Simulation summary

Crystal; Space group; System; Theory; Remark; Total (electronic + ionic) dielectric constant
CsICl2; R-3m; -; GGA-PBEsol; -; 9.0
Mg4Zn2GeO8; I4/mmm; -; GGA-PBEsol; -; 11.7
MgLu2SnO6; R-3; -; r²SCAN; -; 12.4
CsVOBrCl3; P1; -; GGA-PBEsol; doubtful; 7.5
MgHfO3; R-3; -; r²SCAN; -; 13.9
Ba3Ti2O7; Fmm2; pressurized to 2.5 GPa; GGA-PBEsol; -; 99.4
SrZrGe2O7; C2; -; GGA-PBEsol; -; 14.0
CdB2O4; Cccm; -; r²SCAN; -; 10.2